First-principles data

compound & functional & energy difference for the hop (final minus initial) [eV] & diffusion barrier [eV] \\
\hline
Se migration along the Si⁰-Si²⁺-O path at the Si(001)/SiO2 interface under +1.5% strain (model B, entry 21, Si-Si bond length 2.35 Å, Si-O-Si bond angle 142°) & PET-MAD (a learned potential) & 2.52 & 2.52 \\
C hopping along O-Si⁴⁺-O in amorphous SiO2, model A (around 60: Si-O-Si 133° and 140°) at +0.2% strain & PET-MAD (a learned potential) & 0.224 & 2.38 \\